DFT results

Formula & Space group & System & Functional & Remark & Result \\
\hline
Sc4SbTe3 & Pmmm & - & MS-B86bl & - & density of states within about 0.4 eV of the Fermi level 0.612 states/eV per atom \\
tetragonal Ag12CuIn3 & P4/mmm & uniaxially strained by +2.4% along [110] & DFT-r2SCAN & - & density of states within about 0.4 eV of the Fermi level 0.278 states/eV per atom; uniaxial stress, positive in tension 1.587 GPa \\
monoclinic HfSi6CGe6 & Cm & - & SCAN & - & density of states within about 0.4 eV of the Fermi level 0.161 states/eV per atom \\
tetragonal Cr2AgCu & P4/mmm & - & DFT-r2SCAN & - & density of states within about 0.4 eV of the Fermi level 0.553 states/eV per atom; largest spin moment on one atom 3.530 μB \\
monoclinic Fe3MnCo2Ni6 & Pm & - & DFT-PBEsol & - & density of states within about 0.4 eV of the Fermi level 1.114 states/eV per atom; spin polarisation near the Fermi level -29.32 %; largest spin moment on one atom 3.087 μB \\
rhombohedral Cr3Se4 & R-3 & in the unit cell of Mo3Se4 & DFT-PBEsol & - & density of states within about 0.4 eV of the Fermi level 0.764 states/eV per atom \\
hexagonal TiCr2VC2 & P63/mmc & - & OFR2 & doubtful & density of states within about 0.4 eV of the Fermi level 0.701 states/eV per atom; largest spin moment on one atom 1.171 μB \\
tetragonal MgTaPtAu & P4/nmm & - & DFT-PBEsol & - & density of states within about 0.4 eV of the Fermi level 0.572 states/eV per atom \\
orthorhombic TiNiSi & Pnma & -2% uniaxial strain along [100] & DFT-PBEsol & - & density of states within about 0.4 eV of the Fermi level 0.540 states/eV per atom; energy relative to the unstrained cell 4.066 meV/atom; uniaxial stress, positive in tension -4.899 GPa \\
orthorhombic FeCo2B & Pnma & (010) biaxial strain, ε = +2.4% & BEEF-vdW & - & density of states within about 0.4 eV of the Fermi level 0.890 states/eV per atom; spin polarisation near the Fermi level -59.46 %; largest spin moment on one atom 2.575 μB \\
tetragonal Ni12In2AlGa & I4/mmm & - & DFT-r2SCAN & - & density of states within about 0.4 eV of the Fermi level 0.701 states/eV per atom; spin polarisation near the Fermi level -48.71 %; largest spin moment on one atom 0.436 μB \\
Cr5B3 & I4/mcm & +1.5% biaxial strain in the (001) plane, other dimensions held & HISS & - & density of states within about 0.4 eV of the Fermi level 0.436 states/eV per atom; energy relative to the unstrained cell 9.513 meV/atom; mean in-plane stress, positive in tension 11.32 GPa \\
trigonal VHf3S4Te4 & P3m1 & - & DFT-HSE06 & - & density of states within about 0.4 eV of the Fermi level 0.173 states/eV per atom; spin polarisation near the Fermi level 19.24 %; largest spin moment on one atom 1.948 μB \\
orthorhombic Ag5Pd5Sn2 & Pmmm & - & rSCAN & - & density of states within about 0.4 eV of the Fermi level 0.327 states/eV per atom \\
WTiSn2Se8 & C2/m & -0.5% biaxial strain in the (001) plane & vdW-DF-C09 & doubtful: the average over energy may be far from the value at the Fermi level itself, and can even change the other way & density of states within about 0.4 eV of the Fermi level 0.510 states/eV per atom \\
trigonal Mn2FeNi9 & P-3m1 & - & DFT (LDA) & - & density of states within about 0.4 eV of the Fermi level 1.046 states/eV per atom; spin polarisation near the Fermi level -1.67 %; largest spin moment on one atom 3.159 μB \\
AgGa6Sn & Cmmm & Cmmm order & BEEF-vdW & - & density of states within about 0.4 eV of the Fermi level 0.374 states/eV per atom \\
Mn16SiGe & C2/m & - & r2SCAN-L & - & density of states within about 0.4 eV of the Fermi level 1.230 states/eV per atom \\
monoclinic Cr2Cu4Al5In3 & C2 & - & v2-sregTM & - & density of states within about 0.4 eV of the Fermi level 0.401 states/eV per atom; spin polarisation near the Fermi level -19.87 %; largest spin moment on one atom 2.912 μB \\
cubic HfScIr2 & Pm-3m & - & DFT-HSE06 & - & density of states within about 0.4 eV of the Fermi level 0.583 states/eV per atom \\
trigonal W2Re2S5Te3 & P3m1 & (0001) biaxial strain, ε = -1% & HSE06+D3(BJ) & - & density of states within about 0.4 eV of the Fermi level 0.268 states/eV per atom \\
monoclinic VTi5C6 & C2/m & (100) biaxial strain, ε_∥ = +1.5%, ε_⊥ = 0 & TM & - & density of states within about 0.4 eV of the Fermi level 0.263 states/eV per atom \\
orthorhombic HfZr2Ni4Ge4 & Immm & uniaxially strained by +1% along [100] & vdW-DF2 & - & density of states within about 0.4 eV of the Fermi level 0.446 states/eV per atom \\
tetragonal Ca3Cu2O4Cl2 & I4/mmm & (100) biaxial strain, ε = +2% & rev-vdW-DF2 & - & density of states within about 0.4 eV of the Fermi level 0.146 states/eV per atom \\
cubic Ru2Si3Ge & Pn-3m & - & DFT-r2SCAN & - & density of states within about 0.4 eV of the Fermi level 0.626 states/eV per atom \\
rhombohedral WPo3Se8 & R-3m & - & rMS-RPBEl & doubtful: the average over energy may be far from the value at the Fermi level itself, and can even change the other way & density of states within about 0.4 eV of the Fermi level 0.362 states/eV per atom \\
hexagonal ZrTaCSn & P63mc & - & BLYP & - & density of states within about 0.4 eV of the Fermi level 0.476 states/eV per atom \\
rhombohedral Y8Te3 & R-3m & at a pressure of 8 GPa & LDA (VWN) & - & density of states within about 0.4 eV of the Fermi level 1.039 states/eV per atom \\
monoclinic La2PdPtGa2N2 & P21/m & - & DFT-r2SCAN & - & density of states within about 0.4 eV of the Fermi level 0.322 states/eV per atom \\
monoclinic NbSn3S5Se3 & Cm & at a pressure of 2 GPa & DFT-HSE06 & - & density of states within about 0.4 eV of the Fermi level 0.232 states/eV per atom \\
cubic LaAg3O4 & Pm-3n & - & vdW-DF & - & density of states within about 0.4 eV of the Fermi level 0.373 states/eV per atom \\
orthorhombic Pt7Ni5 & Pmm2 & (010) biaxial strain, ε = -2% & DFT-HSE06 & - & density of states within about 0.4 eV of the Fermi level 0.354 states/eV per atom; spin polarisation near the Fermi level -12.31 %; largest spin moment on one atom 1.316 μB \\